Calculated properties

With r²SCAN, we obtain for monoclinic Sr3P14 (space group P2_1/c, no. 14) a cell volume per atom of 24 Å^3/atom.
With r²SCAN, we obtain for cubic Co3ZnN (space group Pm-3m, no. 221) a cell volume per atom of 10 Å^3/atom.